Calculations on a two-dimensional crystal of S<sub>6</sub>Se<sub>4</sub>Sn<sub>3</sub>Ti<sub>2</sub> [#12] (2-layer) with rVV10 yield a density of states within about 0.2 eV of the Fermi level of 0.182 states/eV per atom.
With DFT (LDA), we obtain for a neutral vacant C site (Va<sub>C</sub>) (site 4 of 4) in C<sub>2</sub>Mo<sub>3</sub>W [#3] (24-atom simulation cell) a density of states within about 0.4 eV of the Fermi level of 0.571 states/eV per atom.
Calculations on Cs4Ca4AsPSb2 [I4mm] with r2SCAN-L yield a mean electron effective mass of 0.55 m_e.
With DFT-HSE06, we obtain for Cu-site Li (Li<sub>Cu</sub>) (site 5 of 5) in Al<sub>3</sub>Cu<sub>8</sub>Ni [#5] (1/32 substitution) (remark: doubtful: it includes the strain energy of another functional's geometry) a substitution energy of 0.04 eV.
With DFT-r2SCAN, we obtain for Hf<sub>6</sub>N<sub>2</sub>O [#162] a lattice constant a of 5.576 Å and a lattice constant c of 5.108 Å.
With DFT-PBEsol, we obtain for Cu-site Co (Co<sub>Cu</sub>) in Cu<sub>2</sub>HfSe<sub>5</sub>Sr<sub>2</sub> [#12] (16.7% Co doping) a net spin moment of the cell of 2 μB and a largest spin moment on one atom of 1.617 μB.
With r2SCAN+rVV10, we obtain for a neutral Ge-on-Cu antisite (Ge<sub>Cu</sub>) (site 1 of 3) in Cu<sub>5</sub>Ge [#65] (36-atom simulation cell) a density of states within about 0.4 eV of the Fermi level of 0.276 states/eV per atom.
Calculations on a two-dimensional crystal of At<sub>3</sub>Sb [#148] (2-layer) with rVV10 yield an electron affinity of 4.33 eV.
With DFT-PBEsol, we obtain for SnSi2Ge3 [C2221] a shear modulus (Hill average) of 46.83 GPa, a Young's modulus (Hill average) of 115.1 GPa, a Poisson's ratio (Hill average) of 0.229, a Vickers hardness (empirical estimate) of 7.072 GPa, a longitudinal speed of sound in a polycrystal of 5.364 km/s and a transverse speed of sound in a polycrystal of 3.182 km/s.
Calculations on Sn-site Pt (Pt<sub>Sn</sub>) in Cu<sub>3</sub>Sn [#194] (1/6 substitution) with DFT-PBEsol (remark: doubtful) yield a substitution energy of -0.18 eV.
Calculations on tolovkite (IrSbS) [P213] with DFT-HSE06 yield a mean electron effective mass of 0.97 m_e.
With DFT-PBEsol, we obtain for a neutral vacant Ag site (Va<sub>Ag</sub>) (next to 2 O) in Ag<sub>2</sub>In<sub>2</sub>O<sub>3</sub>S [#6] (32-atom simulation cell) a largest shift of a host atom of 0.513 Å.